First-principles data

compound, case, theory, remark, result
hydroxylated α-Al₂O₃(0001) surface with 15.3 bridging OH groups per nm², "O atom (in C4H10AlO4; bonded to C and Al; accepting 2 H bonds from O) of the adsorbed product of the step O-AlMe(OiPr)* + O3 → O-AlMe(OCMe2-OOOH)* (earlier: AlMe2(OiPr) monomer binds at O-H and loses Me as CH4), coverage = 0.73/nm2", HSE06 ΔSCF on r2SCAN+rVV10 geometries, "its lab check passed, but had no case like this; the product may have lower forms", binding energy Eb of the oxygen 1s level with respect to the vacuum level of the surface without adsorbates (calibrated to one measured line) 535.22 eV; ΔBE(O 1s) vs. the substrate peak 1.07 eV
clean (1̄11) face of HfO₂ in the monoclinic phase, "O atom (bonded to C, and to Hf of the surface; O-C 1.19 Å, O-surface Hf 2.32 Å) of intact adsorbed CoCp(CO)2, coverage = 0.76/nm2", r2SCAN ΔSCF on r2SCAN+rVV10 geometries, "its lab check passed, but had no case like this", binding energy Eb of the oxygen 1s level with respect to the vacuum level of the surface without adsorbates (calibrated to one measured line) 538.19 eV; ΔBE(O 1s) vs. the substrate peak 2.71 eV; initial-state O 1s chemical shift referenced to the substrate signal 2.17 eV; relaxation contribution to the O 1s chemical shift with respect to the substrate peak 0.54 eV
clean Co(0001) surface, "O atom (in C4O4W; bonded to C; one of 3 alike) of the adsorbed product of the step W(CO)5* → W(CO)4* + CO* (earlier: W(CO)6 dissociates at its bond to CO), coverage = 1.19/nm2", RPBE ΔSCF on r2SCAN+rVV10 geometries, "its lab check passed, but had no case like this; the product may have lower forms; a charge-transfer final state, so the main line may lie higher", "O 1s BE (vs. EF, one-point calibration to experiment) 531.91 eV"
amorphous InGaZnO4 with 6.9 OH per nm², "surface O atom (bonded to Ga, and to Ga of the adsorbate; accepting an H bond from O; 0.6 Å below the adsorbate-free surface's top heavy atom) beside the adsorbed product of the step O-Ga(NMe2)2* + H2O → O-Ga(NMe2)(OH)* + HNMe2 (earlier: Ga(NMe2)3 monomer binds at O-H and loses NMe2 as HNMe2), coverage 0.86 per nm²", r2SCAN ΔSCF on r2SCAN+rVV10 geometries, "its lab check passed, but had no case like this; one small patch, and a learned potential made the glass; the surface is metastable, as it has a lower form; the product may have lower forms", binding energy Eb of the oxygen 1s level with respect to the vacuum level of the surface without adsorbates (calibrated to one measured line) 534.96 eV; ΔBE(O 1s) vs. the substrate peak 0.41 eV; initial-state O 1s chemical shift referenced to the substrate signal -0.12 eV; relaxation contribution to the O 1s chemical shift with respect to the substrate peak 0.53 eV
α-quartz SiO2(10-10) with 7.6 vicinal silanols per nm², "surface O atom (bonded to H and Si, and to Zr of the adsorbate; donating an H bond to O; level with the adsorbate-free surface's top heavy atom) beside intact adsorbed ZrCl4, coverage 0.76 per nm²", r2SCAN ΔSCF on r2SCAN+rVV10 geometries, "its lab check passed, but had no case like this", binding energy Eb of the oxygen 1s level with respect to the vacuum level of the surface without adsorbates (calibrated to one measured line) 538.72 eV; ΔBE(O 1s) vs. the substrate peak 0.60 eV; initial-state O 1s chemical shift referenced to the substrate signal 0.69 eV; relaxation contribution to the O 1s chemical shift with respect to the substrate peak -0.09 eV
amorphous Ta2O5 with 4.7 OH per nm², "O atom (in C4H13N2OTi; bonded to H and Ti; donating an H bond to O) of the adsorbed product of the step O-Ti(NMe2)3* + H2O → O-Ti(NMe2)2(OH)* + HNMe2 (earlier: Ti(NMe2)4 binds at O-H and loses NMe2 as HNMe2), coverage 0.79 per nm²", r2SCAN ΔSCF on r2SCAN+rVV10 geometries, "its lab check passed, but had no case like this; one small patch, and a learned potential made the glass; the surface is metastable, as it has a lower form; the product may have lower forms", binding energy Eb of the oxygen 1s level with respect to the vacuum level of the surface without adsorbates (calibrated to one measured line) 535.69 eV; ΔBE(O 1s) vs. the substrate peak 0.46 eV; initial-state O 1s chemical shift referenced to the substrate signal -0.21 eV; relaxation contribution to the O 1s chemical shift with respect to the substrate peak 0.67 eV
hydroxylated β-Ga₂O₃(010) at a terminal OH coverage of 5.8 nm⁻² and a bridging OH coverage of 5.8 nm⁻², "surface O atom (bonded to 2 Ga; accepting an H bond from N, accepting an H bond from O; 1.7 Å below the adsorbate-free surface's top heavy atom) beside reacted HfCp(NMe2)3 (turned into C11H25HfN3 (with H2 from the slab, on O)), coverage = 0.73/nm2", r2SCAN ΔSCF on r2SCAN+rVV10 geometries, "its lab check passed, but had no case like this; other products may be lower", binding energy Eb of the oxygen 1s level with respect to the vacuum level of the surface without adsorbates (calibrated to one measured line) 534.76 eV; ΔBE(O 1s) vs. the substrate peak -0.98 eV; initial-state O 1s chemical shift referenced to the substrate signal -0.91 eV; relaxation contribution to the O 1s chemical shift with respect to the substrate peak -0.07 eV
clean (1̄11) face of ZrO₂ in the monoclinic phase, "surface O atom (bonded to 3 Zr, and to Si of the adsorbate; 0.4 Å below the adsorbate-free surface's top heavy atom) beside intact adsorbed SiHCl3, coverage = 0.75/nm2", PBEsol ΔSCF on r2SCAN+rVV10 geometries, "its lab check passed, but had no case like this; at best metastable, as a reacted form is lower", binding energy Eb of the oxygen 1s level with respect to the vacuum level of the surface without adsorbates (calibrated to one measured line) 536.21 eV; ΔBE(O 1s) vs. the substrate peak 0.87 eV